DFT results

[PBEsol] gallium at the Σ9 (221)[1-10] symmetric tilt grain boundary in bcc molybdenum, solute concentration at the boundary of 1 atom/0.89 nm² (remark: only its sign in r2SCAN was checked against measurements): Rice-Wang ΔW_sep per solute, most favorable free-surface site on either side of the fracture (< 0 embrittling) = -0.84 eV
[RPBE] atom of tantalum in place of silicon at the coincidence boundary between Si-terminated (111) CoSi2 and N-terminated (0001) TaN of the WC structure type, interfacial solute density of one atom per 0.86 nm², 7:12 surface cells in coincidence at 10.9°, TaN side strained by -2.2% and -2.2% (remark: the same calculation in r2SCAN missed its lab check; an idealized interface, with no sites tried inside the TaN; a lower structure may exist; the clean interface may be only metastable; the conductor would break within itself first; the fracture surfaces are metastable): ΔW_sep per solute atom (Rice-Wang), solute on the TaN fracture surface, negative for embrittlement = 0.04 eV
[PBEsol] magnesium at the [1-10] tilt Σ11 (332) symmetric coincidence-site-lattice grain boundary in FCC Cu, solute concentration at the boundary of 1 atom/1.20 nm² (remark: only its sign in r2SCAN was checked against measurements): Rice-Wang ΔW_sep per solute, most favorable free-surface site on either side of the fracture (< 0 embrittling) = -0.30 eV
[PBEsol] interstitial B at the Σ3 (112)[1-10] STGB in fluorite CoSi2, solute concentration at the boundary of 1 atom/1.04 nm² (remark: not checked against measurements; it's nearly two separate defects in one place; the fracture surfaces are metastable): Rice-Wang ΔW_sep per solute, most favorable free-surface site on either side of the fracture (< 0 embrittling) = -1.06 eV
[r2SCAN] substitutional Cu on the Ni sublattice at the Σ5 (310)/[001] STGB in fluorite NiSi2, solute concentration at the boundary of 1 atom/0.92 nm² (remark: not checked against measurements; the fracture surfaces are metastable; the cut leaves faces that lie above the crystal's plain ones): Rice-Wang ΔW_sep per solute, no solute migration to a better surface site after cleavage (< 0 embrittling) = 0.16 eV, change in the Griffith work of interfacial separation due to the solute (solute left at the site where cleavage finds it) = 0.03 J/m², free-surface segregation energy ΔE_seg^FS in NiSi2, relative to the solute on a substitutional bulk site, with the solute where cleavage leaves it (negative = segregation favored) = -1.29 eV
[r2SCAN] Pt at the Cu(111)/TaN(0001) coincidence interface with N-terminated WC-type TaN, interfacial solute density of one atom per 0.66 nm², 4:3 surface cells in coincidence at 30°, TaN side strained by -0.6% and -0.6% (remark: this method missed its lab check; an idealized interface, with no sites tried inside the TaN; the fracture surfaces are metastable; the host has moments that may be an artifact): ΔW_sep per solute atom (Rice-Wang), solute on the TaN fracture surface, negative for embrittlement = 2.09 eV, change in ideal work of separation per unit area on solute segregation, solute remaining on the TaN surface = 0.50 J/m²
[PBEsol] hcp Ru (10-12)[1-210] symmetric tilt grain boundary containing Y, solute concentration at the boundary of 1 atom/0.69 nm² (remark: only its sign in r2SCAN was checked against measurements): Rice-Wang ΔW_sep per solute, no solute migration to a better surface site after cleavage (< 0 embrittling) = -1.01 eV
[r2SCAN] In_Al substitutional defect at the Σ5 (310)[001] symmetric tilt GB in CuAl2 (θ), solute concentration at the boundary of 1 atom/0.91 nm² (remark: not checked against measurements): Rice-Wang ΔW_sep per solute, no solute migration to a better surface site after cleavage (< 0 embrittling) = -0.47 eV, change in the Griffith work of interfacial separation due to the solute (solute left at the site where cleavage finds it) = -0.08 J/m², free-surface segregation energy ΔE_seg^FS in CuAl2, relative to the solute on a substitutional bulk site, with the solute where cleavage leaves it (negative = segregation favored) = -0.82 eV
[RPBE] Sb at the Mo/TiN coincidence phase boundary, (110) plane of Mo against the Ti-terminated (111) plane of TiN, interfacial solute density of one atom per 0.98 nm², 14:13 surface cells in coincidence at 0.8°, TiN side strained by 0.2% and -2.7% (remark: the same calculation in r2SCAN missed its lab check; an idealized interface, with no sites tried inside the TiN): ΔW_sep per solute atom (Rice-Wang), solute on the Mo fracture surface, negative for embrittlement = -1.74 eV